First-principles data

| Crystal | Case | Method | Remark | Result |
|---|---|---|---|---|
| amorphous GeS2 | reaction Ge-S + NH3 → Ge-NH2 + H-S of one molecule with one Ge-S bond, at one 2.23 Å bond picked as typical, with the attacked Ge bonded to 4 S, and the leaving S to 2 Ge at an angle of 109° to the bond | r²SCAN+rVV10 | a learned potential made the glass | zero-point correction ΔE_ZPE for the intact molecule adjacent to the bond before reaction (vs. isolated molecule and pristine glass) 0.12 eV |
| a-LaAlO3 | reaction Al-O + H2O → Al-OH + H-O of one molecule with one Al-O bond, one representative site: d(Al–O) = 1.78 Å, attacked Al neighbors 4 O, leaving O neighbors 2 Al + 1 La, ∠Al–O–X = 114°, 122° from this bond | r²SCAN+rVV10 | a learned potential made the glass; other bonds change too | zero-point correction ΔE_ZPE for the intact molecule adjacent to the bond before reaction (vs. isolated molecule and pristine glass) 0.14 eV; ZPE correction to ΔE_rxn (relative to the separated gas molecule and glass) 0.11 eV |
| amorphous GeO2 | reaction Ge-O + NH3 → Ge-NH2 + H-O of one molecule with one Ge-O bond, at one 1.76 Å bond picked as typical, with the attacked Ge bonded to O at 1.74, O at 1.75, O at 1.76 and O at 1.77 Å, and the leaving O to 2 Ge at an angle of 126° to the bond | r²SCAN+rVV10 | a learned potential made the glass; other bonds change too | zero-point correction ΔE_ZPE for the intact molecule adjacent to the bond before reaction (vs. isolated molecule and pristine glass) 0.13 eV |
| a-ZnSnO3 | reaction Sn-O + H2 → Sn-H + H-O of one molecule with one Sn-O bond, single reaction site chosen for low E_product, 1.96 Å bond, first shell of attacked Sn: 5 O, of leaving O: 1 Sn and 2 Zn, θ at O = 110° and 112° relative to the bond | r²SCAN+rVV10 | a learned potential made the glass | zero-point correction ΔE_ZPE for the intact molecule adjacent to the bond before reaction (vs. isolated molecule and pristine glass) 0.17 eV |
| amorphous Si44O66 cell representing SiOₓ at x = 1.5 | reaction Si-Si + HCl → Si-Cl + H-Si of one molecule with one Si-Si bond, reaction at one typical bond 2.33 Å long, with 3 O and 1 Si around the attacked silicon and 1 O and 3 Si around the outgoing one, whose remaining bonds lie 104°, 108° and 114° from the reacting bond | r²SCAN+rVV10 | the glass is a bond-switching model | zero-point correction ΔE_ZPE for the intact molecule adjacent to the bond before reaction (vs. isolated molecule and pristine glass) 0.04 eV; ZPE correction to ΔE_rxn (relative to the separated gas molecule and glass) 0.09 eV |
| hydrogenated amorphous silicon, with 10% H (modelled as H12Si108) | reaction Si-H + HCl → Si-Cl + H2 of one molecule with one Si-H bond, at one 1.5 Å bond picked for a low product, with the attacked Si bonded to 1 H and 3 Si, and the leaving H to 1 Si | r²SCAN+rVV10 | a learned potential made the glass; some cells of the glass have a lower form | zero-point correction ΔE_ZPE for the intact molecule adjacent to the bond before reaction (vs. isolated molecule and pristine glass) 0.05 eV; ZPE correction to the barrier measured from the separated reactants (free gas and empty glass) 0.00 eV; ZPE correction to the reaction energy (relative to the free gas and the empty glass, by-product removed to the gas phase) -0.07 eV |
| amorphous SiO2 with one OH group to six Si (modelled as Si36O75H6) | reaction Si-O + H2S → Si-SH + H-O of one molecule with one Si-O bond, at one 1.61 Å bond picked for a low transition state, with the attacked Si bonded to 4 O, and the leaving O to 2 Si at an angle of 140° to the bond | r²SCAN+rVV10 | the glass is a bond-switching model | zero-point correction ΔE_ZPE for the intact molecule adjacent to the bond before reaction (vs. isolated molecule and pristine glass) 0.04 eV; ZPE correction to ΔE_rxn (relative to the separated gas molecule and glass) 0.13 eV |
| amorphous In2O3 | reaction In-O + NH3 → In-NH2 + H-O of one molecule with one In-O bond, at one 2.1 Å bond picked for a low transition state, with the attacked In bonded to 5 O, and the leaving O to 4 In at angles of 109°, 122° and 123° to the bond | r²SCAN+rVV10 | a learned potential made the glass; other bonds change too; includes a lasting rearrangement of the glass | zero-point correction ΔE_ZPE for the intact molecule adjacent to the bond before reaction (vs. isolated molecule and pristine glass) 0.13 eV; ZPE correction to ΔE_rxn (relative to the separated gas molecule and glass) 0.11 eV |
| a-CaMgSi2O6 | reaction Mg-O + NH3 → Mg-NH2 + H-O of one molecule with one Mg-O bond, one representative bond (d = 1.96 Å), attacked Mg with 4 O neighbours, leaving O with 1 Si, 1 Mg and 1 Ca neighbours at 104° and 127° to the bond | r²SCAN+rVV10 | a learned potential made the glass; other bonds change too | zero-point correction ΔE_ZPE for the intact molecule adjacent to the bond before reaction (vs. isolated molecule and pristine glass) 0.13 eV |
| amorphous Al3O3N | reaction Al-N + H2 → Al-H + H-N of one molecule with one Al-N bond, at one 2.04 Å bond picked for a low transition state, with the attacked Al bonded to 1 O and 3 N, and the leaving N to 4 Al at angles of 107°, 110° and 112° to the bond | r²SCAN+rVV10 | a learned potential made the glass | zero-point correction ΔE_ZPE for the intact molecule adjacent to the bond before reaction (vs. isolated molecule and pristine glass) 0.16 eV; ZPE correction to ΔE_rxn (relative to the separated gas molecule and glass) 0.28 eV |
| a-SiC:H with 42 at.% H (modeled as Si40C44H60) | reaction Si-Si + H2S → Si-SH + H-Si of one molecule with one Si-Si bond, reaction at one typical bond 2.47 Å long, with 3 C and 1 Si around the attacked silicon and 3 C and 1 Si around the outgoing one, whose remaining bonds lie 101°, 110° and 119° from the reacting bond | r²SCAN+rVV10 | the glass is a bond-switching model | zero-point correction ΔE_ZPE for the intact molecule adjacent to the bond before reaction (vs. isolated molecule and pristine glass) 0.11 eV; ZPE correction to the barrier measured from the separated reactants (free gas and empty glass) 0.02 eV; ZPE correction to ΔE_rxn (relative to the separated gas molecule and glass) 0.12 eV |